First-principles data

Within optB88-vdW//rev-vdW-DF2, the reaction Ir(CH2CHCHCH2)(Cp)* + O* → Ir(Cp)* + CH2CHCH(CH2)O* on Ir(100) (remark: this method puts whole depositions too far uphill) is found to have an energy change of the surface reaction, each species adsorbed on its own of -3.73 eV.